Simulation summary

r²SCAN predicts that MnZr₃Sc₃As₂ (P6̄2m, hexagonal) has an electrons per atom (filled shells, Sc 3d) of 1.8, a band centre from the Fermi level (filled shells, Sc 3d) of -1.58 eV, an electrons per atom (filled shells, Zr 4d) of 3.2, a band centre from the Fermi level (filled shells, Zr 4d) of -1.71 eV, an electrons per atom (filled shells, Mn 3d) of 5.7 and a band centre from the Fermi level (filled shells, Mn 3d) of -2.47 eV.
r²SCAN predicts that AgIr₃Y₄ (R3̄m, rhombohedral) has a unscreened plasma energy of free electrons of 4.57 eV, a lowest plasmon of 10.62 eV, a plasmonic quality −ε1/ε2 at 633 nm of 0.47, a sunlight absorbed by an opaque piece of 40 %, a daylight through a 10 nm film of 39 % and a width of hyperbolic range of 0.00 eV.
r²SCAN predicts that GaPt₅P (P4/mmm, tetragonal) has a unscreened plasma energy of free electrons of 2.97 eV, a least unscreened plasma energy over polarisations of 2.78 eV, a lowest plasmon of 13.43 eV, a sunlight absorbed by an opaque piece of 41 %, a daylight through a 10 nm film of 13 % and a width of hyperbolic range of 0.00 eV.
r²SCAN gives BiMg₁₅ (P6̄m2, hexagonal) a plasma frequency of 4.68 eV, a rms Fermi velocity of 7.14 ×10⁵ m/s, a resistivity times mean free path of 17.0 ×10⁻¹⁶ Ω m², a lowest plasma frequency of 4.65 eV, a highest plasma frequency of 4.74 eV and a resistivity times mean free path along best axis of 16.5 ×10⁻¹⁶ Ω m².